Computed values

According to HISS, In_Hf defect near the interface between amorphous HfO₂ and the amorphous In₃GaZn₂O₈ beneath it (distance to interface 2 = 0.7 Å, in a-HfO₂, O coordination number 8) (remark: one site in one model; shallow levels aren't counted; includes a wider rearrangement of the stack) has a preferred charge state for a Fermi level at the valence band top of amorphous In₃GaZn₂O₈ of 1 e and a stable charge state at the CBM of amorphous In₃GaZn₂O₈ of -1 e.